Computed values

Formula; Symmetry; Case; Functional; Remark; Hf-177 isotropic HFCC [MHz]; Axial part (A∥ − A_iso)/2 of the ¹⁷⁷Hf hyperfine tensor [MHz]
ordered Hf0.5Zr0.5O2; Pc; defect pair of N replacing O and Ga replacing Hf, polar orthorhombic phase, Hf and Zr in alternate (001) planes, charge +3, spin 1/2, on the O site with 1 Hf and 2 Zr at a mean 2.11 Å, about C1 symmetry, nucleus: Hf with 7 O at 2.09 to 2.27 Å, 2.98 Å from the atom with the most spin; PBEsol on HSE06 geometries; the isotropic part lacks core polarization; 23.4; 2.26